r2SCAN+U+rVV10 run on LiAgCuBr4 (Imma) finished: Vzz at the Li nucleus = -0.10 ×10²¹ V/m², asymmetry parameter of the electric field gradient at Li = 0.24, magnitude of CQ(Li) = 0.096 MHz, highest-frequency Li NQR line = 0.049 MHz, Vzz at the Ag nucleus = -4.84 ×10²¹ V/m², asymmetry parameter of the electric field gradient at Ag = 0.70
DFT (r2SCAN) run on Ag3RhBr2F6 (C2/m) finished: Vzz at the Rh nucleus = 9.34 ×10²¹ V/m², asymmetry parameter of the electric field gradient at Rh = 0.87, Vzz at the Br nucleus = 23.6 ×10²¹ V/m², asymmetry parameter of the electric field gradient at Br = 0.60, magnitude of CQ(Br) = 176 MHz, highest-frequency Br NQR line = 93.1 MHz
r2SCAN+rVV10 run on ordered Cs0.5Rb0.5I (P4/mmm) finished: Vzz at the Cs nucleus = -1.27 ×10²¹ V/m², asymmetry parameter of the electric field gradient at Cs = 0.00, magnitude of CQ(Cs) = 0.105 MHz, highest-frequency Cs NQR line = 0.023 MHz, Vzz at the Rb nucleus = 0.44 ×10²¹ V/m², asymmetry parameter of the electric field gradient at Rb = 0.00
r2SCAN+rVV10 run on Sr2LaAl2Sb4 (C2/m) finished: Vzz at the Sr nucleus = 1.07 ×10²¹ V/m², asymmetry parameter of the electric field gradient at Sr = 0.23, magnitude of CQ(Sr) = 7.92 MHz, highest-frequency Sr NQR line = 1.31 MHz, Vzz at the La nucleus = 6.68 ×10²¹ V/m², asymmetry parameter of the electric field gradient at La = 0.21
DFT (r2SCAN) run on Mg5Ag4In4 (I4/m) finished: Vzz at the Ag nucleus = -2.79 ×10²¹ V/m², asymmetry parameter of the electric field gradient at Ag = 0.49, Vzz at the In nucleus = 12.6 ×10²¹ V/m², asymmetry parameter of the electric field gradient at In = 0.12, magnitude of CQ(In) = 236 MHz, highest-frequency In NQR line = 39.2 MHz
DFT (r2SCAN) run on Y4Ge3 (I-43d) finished: Vzz at the Y nucleus = -1.07 ×10²¹ V/m², asymmetry parameter of the electric field gradient at Y = 0.00, Vzz at the Ge nucleus = 6.53 ×10²¹ V/m², asymmetry parameter of the electric field gradient at Ge = 0.00, magnitude of CQ(Ge) = 31.0 MHz, highest-frequency Ge NQR line = 5.16 MHz
DFT (r2SCAN) run on Ca13Pd2 (P-1) finished: Vzz at the Pd nucleus = 0.49 ×10²¹ V/m², asymmetry parameter of the electric field gradient at Pd = 0.60, magnitude of CQ(Pd) = 7.85 MHz, highest-frequency Pd NQR line = 2.22 MHz
r2SCAN+rVV10 run on PtRhTe2 (R3m) finished: Vzz at the Rh nucleus = -0.82 ×10²¹ V/m², asymmetry parameter of the electric field gradient at Rh = 0.00